Simulation summary

Calculations on ScAlO3 (C2/m) with LDA yield a lattice constant a of 10.86 Å, a lattice constant b of 2.963 Å, a lattice constant c of 6.495 Å, a density of 3.946 g/cm³, a mean distance to the nearest neighbour of 1.898 Å and a β of the conventional cell of 105.0 °. As measured, ScAlO3 (perovskite, Pnma) has a density of 4.28 g/cm³.
Calculations on In2AlAs2Sb (Imm2) (+2.4% uniaxial strain along [001]) with r2SCAN yield a lattice constant a of 4.279 Å, a lattice constant b of 4.309 Å, a lattice constant c of 18.81 Å, a density of 5.059 g/cm³, a mean distance to the nearest neighbour of 2.613 Å and a shortest distance from Al to its first shell of neighbours of 2.526 Å.
With PBE, we obtain for Sc2GaN3 (C2/m) (-1% uniaxial strain along [100]) a lattice constant a of 16.02 Å, a lattice constant b of 3.142 Å, a lattice constant c of 5.472 Å, a density of 5.102 g/cm³, a mean distance to the nearest neighbour of 2.180 Å and a shortest distance from Ga to its first shell of neighbours of 2.131 Å.
With PBE+D3(BJ), we obtain for ordered InTe$_{0.25}$Se$_{0.5}$S$_{0.25}$ (P3m1) a lattice constant a of 4.076 Å, a lattice constant c of 16.60 Å, a density of 5.401 g/cm³ and a mean distance to the nearest neighbour of 2.681 Å.
Calculations on VZrN2Cl (F222) with PBEsol yield a lattice constant a of 5.101 Å, a lattice constant b of 5.107 Å, a lattice constant c of 11.55 Å, a density of 4.537 g/cm³ and a mean distance to the nearest neighbour of 2.042 Å.
With PBE, we obtain for HfTaNb$_2$Si$_4$ (Pmmm) (at 20 GPa) a lattice constant a of 3.526 Å, a lattice constant b of 4.481 Å, a lattice constant c of 7.419 Å, a density of 9.315 g/cm³ and a mean distance to the nearest neighbour of 2.551 Å.
Calculations on ordered ZrS$_{1.5}$Te$_{0.5}$ (Pmn2$_1$) ((010)-plane biaxial strain: -2%) with rev-vdW-DF2 yield a lattice constant a of 3.523 Å, a lattice constant b of 13.22 Å, a lattice constant c of 6.154 Å, a density of 4.705 g/cm³, a mean distance to the nearest neighbour of 2.571 Å and a shortest distance from Te to its first shell of neighbours of 2.861 Å.
Calculations on Ag$_3$Cu$_3$Sn$_2$ (Pm) with PBE yield a lattice constant a of 5.085 Å, a lattice constant b of 4.616 Å, a lattice constant c of 5.827 Å, a density of 9.128 g/cm³, a mean distance to the nearest neighbour of 2.789 Å and a β of the conventional cell of 91.15 °.
Calculations on titanium orthosilicate (TiSiO$_4$) (P$\bar{6}$m2) (uniaxial strain ∥ [1$\bar{1}$00]: +2%) with LDA yield a lattice constant a of 5.622 Å, a lattice constant c of 8.962 Å, a density of 1.924 g/cm³, a mean distance to the nearest neighbour of 1.654 Å, a shortest distance from Ti to its first shell of neighbours of 1.784 Å and a longest distance from Ti to its first shell of neighbours of 1.796 Å.
Calculations on CuGaSiO₄ (I2₁2₁2₁) (at 3 GPa) with r2SCAN yield a lattice constant a of 6.889 Å, a lattice constant b of 6.768 Å, a lattice constant c of 6.638 Å, a density of 4.836 g/cm³, a mean distance to the nearest neighbour of 1.711 Å and a mean distance from the Ga site to its 4 nearest neighbours of 1.853 Å.
Calculations on lanthanum ferrite (LaFeO$_3$) (Pm$\bar{3}$m) with PBEsol yield a lattice constant a of 3.807 Å, a density of 7.304 g/cm³, a mean distance to the nearest neighbour of 2.061 Å and a shortest distance from Fe to another atom of 1.904 Å. Measurements on LaFeO3 (perovskite, Pnma) find a density of 6.631 g/cm³ (from unit-cell volume).
With PBE, we obtain for NiPdAs (P$\bar{6}$2m) a lattice constant a of 6.994 Å, a lattice constant c of 3.027 Å, a density of 9.326 g/cm³ and a mean distance to the nearest neighbour of 2.514 Å. As measured, NiPdAs (majakite) has a density of 10.42 g/cm³ (X-ray density).
With r2SCAN, we obtain for Bi$_2$SbTe$_3$ (P$\bar{3}$m1) ((0001)-plane biaxial strain: -2.4%) a lattice constant a of 4.642 Å, a lattice constant c of 10.57 Å, a density of 7.771 g/cm³, a mean distance to the nearest neighbour of 3.195 Å, a shortest distance from Sb to its first shell of neighbours of 3.172 Å and a longest distance from Sb to its first shell of neighbours of 3.172 Å.
Calculations on CuSb$_2$GaTe$_5$ (P3m1) with PBE+D3(BJ) yield a lattice constant a of 4.127 Å, a lattice constant c of 16.33 Å, a density of 6.998 g/cm³, a mean distance to the nearest neighbour of 2.887 Å, a shortest distance from Te to its first shell of neighbours of 2.748 Å and a longest distance from Te to its first shell of neighbours of 3.133 Å.
With PBE, we obtain for FePtPdNi (Pmmm) ((010)-plane biaxial strain: -2.4%) a lattice constant a of 3.579 Å, a lattice constant b of 3.949 Å, a lattice constant c of 3.778 Å, a density of 12.94 g/cm³, a mean distance to the nearest neighbour of 2.602 Å and a shortest distance from Pt to its first shell of neighbours of 2.602 Å.
With PBEsol, we obtain for ThMn$_2$ (P6$_3$/mmc) (spins antiparallel between neighbouring (11$\bar{2}$0) planes) a lattice constant a of 5.174 Å, a lattice constant c of 8.408 Å, a density of 11.54 g/cm³ and a mean distance to the nearest neighbour of 2.695 Å.